Al2BPAs2 (space group P3m1), (11-20) surface, 3.7 Å film by PET-OMat-S (machine-learned potential) => surface energy γ 0.27 J m-2
Ag₂TlAsS₄ (space group I222), (010) facet, 10.1 Å thick layer by PET-MAD-S 1.6 (machine-learned potential) => surface energy γ 0.18 J m-2
Fe3As (space group Pm-3m), (111) surface, 8.3 Å film by r2SCAN+rVV10 (remark: doubtful) => surface energy γ 1.75 J m-2
TaNbWMo3 (space group P21/m), (001) surface, 8.5 Å film by HSEsol (remark: doubtful: it includes the strain energy of another functional's geometry) => surface energy γ 3.88 J m-2
Zr (space group Fm-3m), (110) surface, 14.2 Å film by r²SCAN => surface energy γ 1.74 J m-2; vs expt.: Zr (α (hcp), P63/mmc): mean surface energy 1.9 J/m²
zinc blende ZnTe, (110) facet, 4.3 Å thick layer by r²SCAN => surface energy γ 0.26 J m-2; vs expt.: surface energy 0.56 J/m² ((110) face, fracture energy, fracture experiments)
Ag₂GeSTe₂ (space group Cmc2₁), (100) facet, 6.5 Å thick layer by HSEsol (remark: doubtful: it includes the strain energy of another functional's geometry) => surface energy γ 0.16 J m-2
U₂SbN₂ (space group I4/mmm), (100) facet, 3.8 Å thick layer by PET-OMat-S (machine-learned potential) => surface energy γ 1.11 J m-2
barium indium gallium germanide BaInGa₂Ge (space group C2), (100) facet, 9.7 Å thick layer by GGA-PBEsol => surface energy γ 0.55 J m-2
V-Pd compound VPd (space group P4/nmm), (100) facet, 13.8 Å thick layer by GGA-PBEsol => surface energy γ 2.36 J m-2
V₄AuAsN₂ (space group P6̄m2), (112̄0) facet, 6.0 Å thick layer by PET-MAD-S 1.6 (machine-learned potential) => surface energy γ 1.81 J m-2
K3LaBr6 (space group R-3), (11-20) surface, 12.4 Å film by rev-vdW-DF2 (remark: doubtful: it includes the strain energy of another functional's geometry) => surface energy γ 0.27 J m-2
Ta-Nb-Al compound TaNb₂Al (space group P4/mmm), (110) facet, 11.9 Å thick layer by rev-vdW-DF2 (remark: doubtful: it includes the strain energy of another functional's geometry) => surface energy γ 2.35 J m-2
indium aluminum antimonide In₄AlSb₅ (space group I4̄m2), (100) facet, 9.1 Å thick layer by r2SCAN+rVV10 => surface energy γ 0.57 J m-2
TiTaAlN (space group P-6m2), (11-20) surface, 4.5 Å film by HSE (remark: doubtful: it includes the strain energy of another functional's geometry) => surface energy γ 2.32 J m-2
titanium tantalum germanide Ti₂TaGe₆ (space group C222), (001) facet, 6.7 Å thick layer by HISS (remark: doubtful: it includes the strain energy of another functional's geometry) => surface energy γ 1.90 J m-2